Computed values

Crystal  System  Method  Remark  Phonon frequency at the scattering resonance [THz]
4H-SiC  point defect Au_{C}, 4H polytype, hexagonal (h) C site, charge +1  HSE06 (partly with r²SCAN force constants) + T-matrix  not checked against measurements; the defect's scattering is probably a little low; a weak resonance can come from the cell's size; from a small supercell, whose images affect the defect strongly  1.4
cubic diamond (C)  point defect Pd_{C}, charge +1, 1 unpaired electron  PBEsol (partly with r²SCAN force constants) + T-matrix  not checked against measurements; leaves out scattering by the defect's spin or reorientation; rough, as its spin state depends on the k-points  3.8